DFT results

DD-r²SCANH gives InCsSe2 (I-4m2, #119) a computed band gap of 2.47 eV. Experiment gives InCsSe2 (phase not stated) a band gap of 2.81 eV.
HSE06 hybrid DFT gives TaSi (P-6m2, #187) (using the TaAs cell parameters) a computed band gap of 0.00 eV.
HSE06 hybrid DFT gives WTa2HfO10 (P4mm, #99) (+1.8% [110]/[001] shear strain) a computed band gap of 3.05 eV.
HISS gives GaY2Te (R-3m, #166) a computed band gap of 0.00 eV.
MS-PBEl predicts that Ga2AgGe5 (Fmmm, #69) has a computed band gap of 0.00 eV.
HSE06 hybrid DFT gives B2PSb (R3m, #160) (uniaxially strained by +1% along [11-20]) a computed band gap of 0.80 eV.
HSE06 hybrid DFT gives YCaB2O6 (R-3, #148) a computed band gap of 0.00 eV.
r2SCAN meta-GGA gives W2Ta (Fd-3m, #227) (using the TaV2 cell parameters) a computed band gap of 0.00 eV.